* lone Rh atom on free-standing graphene with a single C vacancy, strained by +4% biaxially: rev-vdW-DF2 on r²SCAN+rVV10 geometries (remark: not checked against measurements; leaving the opening costs more) through-sheet diffusion barrier from where the atom lands 1.99 eV
* one tungsten atom on an unsupported 1T-phase HfS2 monolayer with one sulfur vacancy on the upper side: rev-vdW-DF2 on r²SCAN+rVV10 geometries (remark: not checked against measurements; assumes that the spin changes freely) through-layer migration barrier for an atom landing on the upper face, relative to its landing site 1.88 eV, E_a for penetration of the sheet from below, from the landing site 2.12 eV
* single In atom on freestanding pristine monolayer GaS: r²SCAN+rVV10 (remark: not checked against measurements) through-sheet diffusion barrier from where the atom lands 2.92 eV
* one Fe atom on free-standing monolayer 1H-WS2 with two S vacancies, one in each face and as close as they can be: r²SCAN+rVV10 (remark: not checked against measurements) through-sheet diffusion barrier from where the atom lands 3.14 eV
* one titanium atom on an unsupported 1T-phase PtSe2 monolayer with one selenium vacancy on the upper side: rev-vdW-DF2 on r²SCAN+rVV10 geometries (remark: not checked against measurements) through-layer migration barrier for an atom landing on the upper face, relative to its landing site 2.76 eV, E_a for penetration of the sheet from below, from the landing site 0.17 eV
* Sn adatom on porous free-standing graphene lacking one six-atom ring, the 6 dangling-bond edge atoms each capped by one F: rev-vdW-DF2 on r²SCAN+rVV10 geometries (remark: not checked against measurements; a trap on the path costs more to leave; the highest hop lies on one face, not in the crossing) through-sheet diffusion barrier from where the atom lands 0.56 eV
* single Na atom on free-standing monolayer 1H-WS2 with a V_WS3 vacancy complex (one W and three neighbouring S, cut from the upper face): rev-vdW-DF2 on r²SCAN+rVV10 geometries (remark: not checked against measurements) through-layer migration barrier for an atom landing on the upper face, relative to its landing site 1.69 eV, E_a for penetration of the sheet from below, from the landing site 1.70 eV
* single cobalt adatom on suspended monolayer SnS2 (1T polytype) without defects: rev-vdW-DF2 on r²SCAN+rVV10 geometries (remark: not checked against measurements) through-sheet diffusion barrier from where the atom lands 2.07 eV
* one K atom on free-standing monolayer h-BN with a 21.8° tilt boundary of pentagons and heptagons, with N-N bonds: HSE06+rVV10 on r²SCAN+rVV10 geometries (remark: not checked against measurements) through-layer migration barrier for an atom landing on the upper face, relative to its landing site 7.77 eV, E_a for penetration of the sheet from below, from the landing site 7.77 eV, ΔE‡ for passage through the sheet from the most stable site 7.51 eV
* single Re atom on freestanding pristine monolayer GaS: r²SCAN+rVV10 (remark: not checked against measurements; may not be converged; a trap on the path costs more to leave; the highest hop lies on one face, not in the crossing) through-sheet diffusion barrier from where the atom lands 0.09 eV
* single Mo atom on S-deficient freestanding monolayer 1T-SnS2, with a closest pair of S atoms removed from the top and bottom surfaces: rev-vdW-DF2 on r²SCAN+rVV10 geometries (remark: not checked against measurements) through-sheet diffusion barrier from where the atom lands 1.29 eV
* one antimony atom on an unsupported 1T-phase HfS2 monolayer with one sulfur vacancy on the upper side: rev-vdW-DF2 on r²SCAN+rVV10 geometries (remark: not checked against measurements; may not be converged) through-layer migration barrier for an atom landing on the upper face, relative to its landing site 4.09 eV, E_a for penetration of the sheet from below, from the landing site 1.80 eV
* single Al atom on suspended 1H-MoS2 monolayer with a 21.8° 5-7 tilt grain boundary having S-S bonds: r²SCAN+rVV10 (remark: not checked against measurements; a trap on the path costs more to leave; the highest hop lies on one face, not in the crossing; leaving the opening costs more) through-sheet diffusion barrier from where the atom lands 0.29 eV
* one Cs atom on a perfect, vacancy-free 1H-WS2 ML sheet (freestanding): rev-vdW-DF2 on r²SCAN+rVV10 geometries (remark: not checked against measurements) through-sheet diffusion barrier from where the atom lands 14.74 eV, ΔE‡ for passage through the sheet from the most stable site 14.76 eV
* Pd single atom on free-standing 1L 1H-MoS2 with three S column vacancies about one ring: HSE06+rVV10 on r²SCAN+rVV10 geometries (remark: not checked against measurements; assumes that the spin changes freely; leaving the opening costs more) through-sheet diffusion barrier from where the atom lands 0.98 eV
* one Bi atom on free-standing monolayer 1T-TiS2 with one S vacancy in the upper face: r²SCAN+rVV10 (remark: not checked against measurements) through-layer migration barrier for an atom landing on the upper face, relative to its landing site 3.30 eV, E_a for penetration of the sheet from below, from the landing site 2.35 eV
* isolated vanadium atom on a free-standing hexagonal BN monolayer with a divacancy: r²SCAN+rVV10 (remark: not checked against measurements; leaving the opening costs more) through-sheet diffusion barrier from where the atom lands 0.64 eV
* single W atom on free-standing ML 1H-NbS2 with one empty S column: r²SCAN+rVV10 on rev-vdW-DF2 geometries (remark: not checked against measurements; noisy, as this method makes the sheet falsely magnetic) through-sheet diffusion barrier from where the atom lands 2.41 eV
* one Ir atom on a perfect, vacancy-free 1H-WS2 ML sheet (freestanding): RPBE on r²SCAN+rVV10 geometries (remark: not checked against measurements) through-sheet diffusion barrier from where the atom lands 4.22 eV
* single copper adatom on suspended monolayer SnS2 (1T polytype) without defects: HSE06+rVV10 on r²SCAN+rVV10 geometries (remark: not checked against measurements) through-sheet diffusion barrier from where the atom lands 2.10 eV
* one Na atom on free-standing monolayer h-BN with a single B vacancy, at 2% biaxial tension: r²SCAN+rVV10 (remark: not checked against measurements; leaving the opening costs more) through-sheet diffusion barrier from where the atom lands 2.89 eV
* one tungsten atom on an unsupported 1H-MoS2 monolayer with two neighbouring columns of sulfur removed: RPBE on r²SCAN+rVV10 geometries (remark: not checked against measurements; leaving the opening costs more) through-sheet diffusion barrier from where the atom lands 1.87 eV, ΔE‡ for passage through the sheet from the most stable site 2.21 eV
* single Ru atom on S-deficient freestanding monolayer 1T-HfS2, with a closest pair of S atoms removed from the top and bottom surfaces: rev-vdW-DF2 on r²SCAN+rVV10 geometries (remark: not checked against measurements; leaving the opening costs more) through-sheet diffusion barrier from where the atom lands 1.34 eV
* one Zr atom on a suspended graphene membrane with a four-atom pore made by removing one C and the three atoms bonded to it: RPBE on r²SCAN+rVV10 geometries (remark: not checked against measurements; leaving the opening costs more) through-sheet diffusion barrier from where the atom lands 0.32 eV
* single Bi atom on freestanding 1H-MoTe2 monolayer with one Te vacancy in the top Te layer: RPBE on r²SCAN+rVV10 geometries (remark: not checked against measurements) through-layer migration barrier for an atom landing on the upper face, relative to its landing site 5.34 eV, E_a for penetration of the sheet from below, from the landing site 2.32 eV
* one Au atom on free-standing monolayer 1H-MoS2 with two S vacancies, one in each face and as close as they can be: r²SCAN+rVV10 (remark: not checked against measurements) through-sheet diffusion barrier from where the atom lands 3.35 eV
* one W atom on free-standing monolayer h-BN with a single B vacancy, at 4% biaxial tension: rev-vdW-DF2 on r²SCAN+rVV10 geometries (remark: not checked against measurements; assumes that the spin changes freely; leaving the opening costs more) through-sheet diffusion barrier from where the atom lands 0.44 eV
* one Zr atom on a perfect, vacancy-free 1H-MoSe2 ML sheet (freestanding): RPBE on r²SCAN+rVV10 geometries (remark: not checked against measurements; a trap on the path costs more to leave; assumes that the spin changes freely) through-sheet diffusion barrier from where the atom lands 0.48 eV
* single Fe atom on suspended 1H-MoS2 monolayer with a 21.8° 5-7 tilt grain boundary having Mo-Mo bonds: rev-vdW-DF2 on r²SCAN+rVV10 geometries (remark: not checked against measurements; leaving the opening costs more) through-sheet diffusion barrier from where the atom lands 0.78 eV
* single Ag atom on freestanding h-BN monolayer with a 21.8° tilt grain boundary of pentagon-heptagon (5-7) pairs containing N-N bonds: HSE06+rVV10 on r²SCAN+rVV10 geometries (remark: not checked against measurements) through-layer migration barrier for an atom landing on the upper face, relative to its landing site 5.45 eV, E_a for penetration of the sheet from below, from the landing site 5.42 eV
* one Au atom on free-standing monolayer 1T-PtSe2 with one Se vacancy in the upper face: rev-vdW-DF2 on r²SCAN+rVV10 geometries (remark: not checked against measurements; from below, a trap on the path costs more to leave) through-layer migration barrier for an atom landing on the upper face, relative to its landing site 2.37 eV, E_a for penetration of the sheet from below, from the landing site 0.69 eV
* lone copper adatom on suspended monolayer graphene with a carbon monovacancy: RPBE on r²SCAN+rVV10 geometries (remark: not checked against measurements; leaving the opening costs more) through-sheet diffusion barrier from where the atom lands 1.19 eV